DFT results

| Compound | Space group | Case | Method | Remark | e²qQ/h for ⁶⁹Ga [MHz] | Voronoi atomic spin population ρ [electrons] |
|---|---|---|---|---|---|---|
| beta-Ga2O3 | - | Al_Ga-V_Ga associate, charge -1, spin 1, on the Ga site with 4 O at a mean 1.84 Å and the Ga site with 4 O at a mean 1.84 Å, about C2h symmetry, nucleus: Ga with 4 O at 1.82 to 1.86 Å, 4.28 Å from the atom with the most spin, mean of 2 alike | DD-PBE0 on HSE06 geometries | - | 15.8 | 0.000 |
| wurtzite GaN | P63mc, hexagonal | point defect Mg_Ga, charge 0, spin 1/2, about C1 symmetry, nucleus: Ga with 4 N at 1.90 to 1.96 Å, 1.9 Å from the atom with the most spin, mean of 2 alike | DD-PBE0 on HSE06 geometries | may not be the lowest state of this charge; the cell is far too small for this state | -11.4 | -0.002 |
| monoclinic indium gallium zinc oxide InGaZnO4 | P2/m, monoclinic | F_O-F_i associate, Ga and Zn ordered in rows, charge +1, spin 1/2, on the O site with 2 Ga and 2 Zn at a mean 1.99 Å, about C1 symmetry, nucleus: Ga with 4 O at 1.81 to 1.86 Å, 1.81 Å from the atom with the most spin | PBEsol on HSE06 geometries | - | 9.05 | -0.005 |